Q: What does r²SCAN give for Rh3IrAl4 (P4/mmm) (biaxial ε∥ = +1%, (110) plane)?
A: The (110) out-of-plane strain is -0.735 %.